compound	case	theory	remark	result
isolated neutral Ta–Ta atom pair	lowest state found, referenced to the free atoms	scalar-relativistic PBE0	not checked against measurements; lacks spin-orbit coupling, which matters here	interaction energy ΔE_int at 1.8 Å -0.053 eV; interaction energy ΔE_int at 2 Å -2.921 eV
gaseous [AlH2Cl]2	-	PBE0-D3(BJ)	-	total dipole moment 1.44 D; HOMO eigenvalue -8.87 eV; calculated E_gap (HOMO-LUMO) 7.85 eV; ZPVE 86.7 kJ mol⁻¹; absolute entropy at 298 K (standard state) 357 J/(mol K); harmonic vibrational frequency of the most intense IR band 1602 1/cm
Ge-Te hydrolysis step in acidic wet etching of GeTe (modeled by the GeH2(OH)-TeGeH3 cluster) with aqueous H3O⁺	3 additional explicit water molecules, 1 M etchant, direct pathway without adduct formation	LC-ωPBE-D3(BJ)/SMD//B3LYP-D4	this method missed its lab check; probably too high, as the hydronium must stay beside the bond	overall free-energy barrier ΔG‡ (25 °C, largest climb from the reactants or any earlier minimum) 103.1 kJ mol⁻¹; log10 of the pseudo-first-order Eyring rate constant per bond in s⁻¹ at 25 °C and 1 mol/L etchant -5.3
solid Ta(iPr-famd)(NMe2)3(N3)	molecular solid, SG P212121, 4 f.u./primitive cell	rev-vdW-DF2	-	density ρ 1.647 g cm⁻³; smallest of the lattice parameters a, b and c 6.998 Å; second-longest unit-cell edge 16.593 Å; longest cell axis length 16.751 Å